Calculated properties

1. intermediate in the aqueous cleavage of the Si-O bond of Si(OH)2-O in the ring Si(OH)2O(SiH2O)3 (a cluster model of SiO2) by F⁻ with NH4⁺, 3 further explicit waters, etchant at 1 mol/L, its parts already together, associative path; at this point: adduct: B3LYP-D4/C-PCM Si–O distance to the leaving group 1.679 angstrom, new Si–F bond length 1.778 angstrom, ∠(new ligand–central atom–leaving group) 89 deg
2. monoclinic Al₇N₈Sc (#8), Sc-site Ca, an ordered alloy: HSE (remark: a lower state may be missing; a charge may not be stable; the host's gap may be too narrow; not checked against measurements) ε(+/2+) − E_v 0.43 eV, E_c − ε(+/2+) 4.92 eV, ε(0/+) − E_v 0.53 eV, E_c − ε(0/+) 4.82 eV
3. 3C-SiC (F-43m), Co on Si's site, 3C polytype, charge -1, spin 2, about D2d symmetry, nucleus: C with 4 Si at 1.87 to 1.89 Å, 4.77 Å from the atom with the most spin, mean of 8 alike: HSE ¹³C hyperfine tensor eigenvalue with the smallest absolute value 1.88 MHz, A(¹³C) principal value (second largest in magnitude) 1.90 MHz, ¹³C hyperfine principal value A_zz (largest in magnitude) 3.37 MHz, core spin-polarisation contribution to the ¹³C Fermi contact term -0.34 MHz
4. low-cristobalite SiO₂(101) with 4.9 single silanol groups per square nanometre, reaction O-Ni(C5H5)* + NH3 → O-Ni(NH2)* + CpH (co-reactant's ligand exchange; following O-H* + NiCp2 → O-Ni(C5H5)* + CpH; the grafted Ni is bonded to one O of the surface), 1.63 nm² cell: r2SCAN+rVV10 new Ni-N bond length in the product 1.77 angstrom
5. ZrO₂ in the amorphous state, reaction Zr-O + H2S → Zr-SH + H-O of one molecule with one Zr-O bond, at one 2.01 Å bond picked for a low transition state, with the attacked Zr bonded to 6 O, and the leaving O to 3 Zr at angles of 99° and 151° to the bond, with the molecule beside it, before it reacts: r2SCAN+rVV10 (remark: a learned potential made the glass; other bonds change too) QTAIM charge of the attacked Zr center 2.63 e, atoms-in-molecules (AIM) net charge of the leaving oxygen -1.30 e, atoms-in-molecules (AIM) net charge of the molecule's sulfur -0.17 e, QTAIM charge of the transferred H atom 0.03 e
6. a-In-Ga-O (cation ratio In:Ga = 1:5), O atom (bonded to 1 In and 2 Ga; 2.75 Å from the defect) at an O vacancy (charge +2; the missing O was bonded to 1 In and 2 Ga; nearest metals Ga at 1.9 Å, In at 2.2 Å, Ga at 2.3 Å, Ga at 3.2 Å and Ga at 3.3 Å): r²SCAN (remark: not checked against measurements; a learned potential made the glass; without the cell's charged background, about 0.2 eV higher per unit of positive charge; with the core hole its sign may differ) O 1s binding energy shift in the initial-state approximation, relative to the O mean in the pristine film 0.56 eV, O 1s BE shift (initial state only, same atom, defective minus pristine) 0.01 eV
7. In₂O₃ in the amorphous state, O atom (neighbours In at 2.15 Å (which has 5 O), In at 2.16 Å (6 O), In at 2.18 Å (6 O), In at 2.42 Å (5 O); 2.75 Å from the defect) at an O vacancy (charge 0; the missing O was bonded to 4 In; nearest metals In at 1.8 Å, In at 1.9 Å, In at 2.2 Å, In at 2.9 Å and In at 3.5 Å): LAK on r2SCAN geometries (remark: such values missed their lab check; a learned potential made the glass; it may ionize in a larger cell) ¹⁷O quadrupole coupling constant (C_Q) -2.31 MHz, η (EFG) 0.60
8. wurtzite OZn (#186), Zn-site Pb, neutral, 1e20 defects/cm³, 300 K, relaxation-time approximation: r2SCAN + T-matrix and Boltzmann transport (remark: this method missed its lab check) phonon frequency f_50 at 50% of the accumulated κ_ph 2.9 THz, MFP at the 50% point of the phonon thermal conductivity accumulation function 34 nm
9. β-Si₃N₄(10-10) (4.5 NH₂/nm², 4.5 NH/nm²), C atom (bonded to 3 H and In; C-In 2.21 Å; one of 2 alike) of intact adsorbed InMe3, coverage 0.76 per nm²: PBEsol ΔSCF on r2SCAN+rVV10 geometries (remark: its lab check passed, but had no case like this) binding energy E_b of the carbon 1s level with respect to the vacuum level of the surface without adsorbates (calibrated to one measured line) 287.74 eV
10. monoclinic HfO2 (P21/c), Ba on Hf's site next to S on O's site, charge +1, spin 1/2, on the O site with 3 Hf at a mean 2.08 Å, about C1 symmetry, nucleus: Ba with 7 O at 2.34 to 3.36 Å and 1 S at 2.84 Å, part of the defect, 2.84 Å from the atom with the most spin: r2SCAN on HSE06 geometries (remark: this charge is never the stable one; the sign means little, as η is near 1) C_Q(¹³⁷Ba) -138 MHz
11. clean (0001) face of Al₂O₃ in the alpha phase, surface O atom (bonded to 5 Al; 2.2 Å below the adsorbate-free surface's top heavy atom; one of 2 alike) beside reacted SiCl2 (split into Si (on O) and 2 × Cl (on Al)), coverage 0.73 per nm²: PBEsol ΔSCF on r2SCAN+rVV10 geometries (remark: its lab check passed, but had no case like this; other products may be lower) binding energy E_b of the oxygen 1s level with respect to the vacuum level of the surface without adsorbates (calibrated to one measured line) 535.83 eV, ΔE_B(O 1s) relative to the substrate line 0.37 eV
12. product-side complex in the gas-phase protolytic ligand exchange RhClI₂ + HI → RhI₃ + HCl, singlet: PW6B95-D3(BJ)//ωB97X-D3(BJ) (remark: not checked against measurements; a ground state's spin is unsure) enthalpy minus the summed enthalpies of the isolated reactants, all at 298 K -94.3 kJ mol⁻¹
13. Si(001)–Si₃N₄ interface, N atom (bonded to 1 H at 1.02 Å and 2 Si at 1.72 to 1.74 Å; bonded to the added H; 0.1 Å into the amorphous Si3N4 from the interface) at interstitial H (charge +1; 0.9 Å into the amorphous Si3N4 from the interface) in a stack: HSE (remark: one small model of the interface; a bond of the stack has broken) ground-state IAO charge of N -1.03 e
14. AlCl₂(a) → AlCl(a) + Cl(a) on the Al-terminated (10-11) face of Ni₂Al₃: RPBE//rev-vdW-DF2 (remark: this method puts whole depositions too far uphill) reaction energy with each species adsorbed separately -0.63 eV
15. Ir(111) (clean surface), N atom (in C8H24N4Ta; bonded to 2 C and Ta, and to Ir of the surface; one of 2 alike) of the adsorbed product of the step Ta(NMe2)5 → Ta(NMe2)4* + NMe2*, coverage 0.98 per nm²: RPBE ΔSCF on r2SCAN+rVV10 geometries (remark: its lab check passed, but had no case like this; the product may have lower forms) BE(N 1s) relative to the Fermi edge with single-line experimental calibration 398.29 eV
16. cubic MgO (#225), B-Ti pair (B_Mg–Ti_Mg), charge +2, spin 1/2, about C1 symmetry, nucleus: O with 5 Mg at 2.09 to 2.14 Å and 1 Ti at 2.15 Å, 2.15 Å from the atom with the most spin: HSE isotropic ¹⁷O HFCC 1.08 MHz, ¹⁷O anisotropic hfi parameter (A∥ − a)/2 -2.49 MHz, C_Q(¹⁷O) -0.78 MHz, quadrupole asymmetry parameter 0.08, net spin within the atom's Voronoi cell 0.017 electrons, p contribution to the site's PAW-sphere spin magnetisation 0.004 electrons